Simulation summary

We ran HISS on regular network Hf-O bond near the interface of a-In2O3 with an a-HfO2 overlayer (2.0 Å into the amorphous HfO2 from interface 1, total charge 0, reaction: among the atoms of Hf-O + HF, a step that breaks O-H and forms O-H) (remark: one path at one site in one model; a more direct path may be much lower; an end point may not be fully relaxed; more than one step, with one saddle converged; not checked against measurements) and found that its Ea (forward) is 0.67 eV and its Ea,rev is 0.16 eV.
We ran ωB97X-D3(BJ) on the reactant complex of the gas-phase reaction MoH2Cp2 + C6H5OH → MoH(OC6H5)Cp2 + H2 (singlet; second reactant: a molecular model of a phenolic hydroxyl; surface modeled: an oxidised carbon mask, or a resist) and found that its H–H distance (bond formed in the reaction) is 1.82 Å and its H–H Mayer bond order (bond formed in the reaction) is 0.05.
When Cu3 adsorbed on single-layer 1T-PtSe2 (unreacted with the surface) is calculated with rev-vdW-DF2 (remark: the same calculation in r2SCAN+rVV10 missed its lab check; rests on an intact structure that is metastable against reacting with the surface), the energy of the heaped or upright form less the flat-lying form is -0.12 eV.
When an excess In atom in non-crystalline Al3O3N (ensemble mean over amorphous models, lowest-energy site in each) is calculated with r2SCAN (remark: not checked against measurements; a learned potential made the glass; charge or spin leaves the guest in some cells), the ε(0/+1) − Ev is 3.64 eV.
When a surface F atom (bonded to Ga; level with the surface's top heavy atom; one of 4 alike) of fluorinated β-Ga2O3(010), with 2.9 terminal F and 8.7 bridging F per nm² is calculated with r2SCAN+rVV10 (remark: the surface is metastable, as it has a lower form), the bond length d(F-Ga) is 1.74 Å.
When Al on Si's site next to interstitial Co in diamond cubic Si in Fd-3m (charge 0, spin 1, about C3v symmetry, nucleus: Si with 4 Si at 2.36 to 2.39 Å and 1 Co at 2.77 Å, 2.77 Å from the atom with the most spin, mean of 3 alike) is calculated with PBEsol on HSE06 geometries, the Voronoi spin population of the atom is 0.006 electrons.
When an O atom (neighbours Ga at 1.86 Å (which has 4 O), Zn at 2.12 Å (4 O), In at 2.16 Å (5 O), Zn at 2.18 Å (4 O); 2.54 Å from the defect) at an O vacancy (charge +2; the missing O was bonded to 1 In, 1 Ga and 2 Zn; nearest metals In at 2.3 Å, Zn at 2.4 Å, Zn at 2.5 Å, Ga at 3.1 Å and Zn at 3.2 Å) in amorphous InGaZnO_x (In/Ga/Zn molar ratio 4/1/1) (spectrum broadened by 1 eV, photon energies calibrated using the experimental ZnO peak) is calculated with LAK with a full core hole on r2SCAN geometries (remark: such values missed their lab check; a learned potential made the glass; includes a lasting rearrangement of the glass), the E_onset (O K-edge, σ = 0.25 Mb) is 531.97 eV, the O K-edge XAS intensity-weighted average energy (IWAE, 528–548 eV) is 538.26 eV and the energy of the absorption maximum in the single-peaked O K-edge spectrum is 536.0 eV.
When the reaction HfCp(NMe2)3 → Hf(C5H5)(NMe2)2* + NMe2* (HfCp(NMe2)3 = (cyclopentadienyl)tris(dimethylamido)hafnium) at a full inhibitor layer of methanesulfonic acid (bound by MeSO3H → CH3SO3* + ½ H2; 5.7 per nm²), less one molecule per cell, on clean (0001) facet of Ru (surface cell area 1.57 nm², p = 10 Pa) is calculated with transition-state theory on rev-vdW-DF2//r2SCAN+rVV10 (remark: not checked against measurements; a structure isn't fully relaxed; from a constrained structure, not a true saddle; the inhibitors move aside, over an unknown barrier; with estimated vibrations), the log10 of the rate constant from the adsorbed state in s⁻¹ at 250 °C is -30.3.